Computed values

PBEsol gives KTlH₂Br₄ (#97) an elastic modulus C13 of 10.08 GPa, an elastic modulus C33 of 17.84 GPa, an elastic modulus C44 of 5.96 GPa, a ν_VRH of 0.299, a polycrystalline longitudinal elastic wave velocity v_l of 2.409 km s⁻¹ and a S-wave velocity of the polycrystalline material of 1.291 km s⁻¹.
rVV10 predicts that ZrVSe2Te2 (P3m1) has an elastic modulus C13 of 16.17 GPa, an elastic modulus C33 of 42.95 GPa, an elastic modulus C44 of 13.34 GPa, a largest local spin magnetic moment μ_spin of 1.363 μ_B and a ν_VRH of 0.298.
PBEsol predicts that AlNbO4 (I41md) has an elastic modulus C13 of 152.3 GPa, an elastic modulus C33 of 451.9 GPa, an elastic modulus C44 of 109.5 GPa, a ν_VRH of 0.287, a polycrystalline longitudinal elastic wave velocity v_l of 8.600 km s⁻¹ and a S-wave velocity of the polycrystalline material of 4.702 km s⁻¹.
LDA gives SrAl₂C₂ (#164) an elastic modulus C13 of 53.55 GPa, an elastic modulus C33 of 271.2 GPa, an elastic modulus C44 of 105.7 GPa, a ν_VRH of 0.169, a polycrystalline longitudinal elastic wave velocity v_l of 8.271 km s⁻¹ and a S-wave velocity of the polycrystalline material of 5.219 km s⁻¹.
PBEsol gives Be₄Mg₃Se₂Te₅ (#160) an elastic modulus C13 of 29.23 GPa, an elastic modulus C33 of 109.8 GPa, an elastic modulus C44 of 15.34 GPa, a ν_VRH of 0.309, a polycrystalline longitudinal elastic wave velocity v_l of 4.271 km s⁻¹ and a S-wave velocity of the polycrystalline material of 2.244 km s⁻¹.
PBEsol predicts that CdMg3STe3 (R3m) has an elastic modulus C13 of 28.49 GPa, an elastic modulus C33 of 62.16 GPa, an elastic modulus C44 of 11.59 GPa, a ν_VRH of 0.355, a polycrystalline longitudinal elastic wave velocity v_l of 3.815 km s⁻¹ and a S-wave velocity of the polycrystalline material of 1.807 km s⁻¹.
HSE06 predicts that VGeSb (#107) has an elastic modulus C13 of 73.54 GPa, an elastic modulus C33 of 204.3 GPa, an elastic modulus C44 of 115.9 GPa, a ν_VRH of 0.180, a polycrystalline longitudinal elastic wave velocity v_l of 5.701 km s⁻¹ and a S-wave velocity of the polycrystalline material of 3.562 km s⁻¹.
PBEsol predicts that RbKSe (#131) has an elastic modulus C13 of 10.20 GPa, an elastic modulus C33 of 28.33 GPa, an elastic modulus C44 of 6.25 GPa, a ν_VRH of 0.304, a polycrystalline longitudinal elastic wave velocity v_l of 3.030 km s⁻¹ and a S-wave velocity of the polycrystalline material of 1.609 km s⁻¹.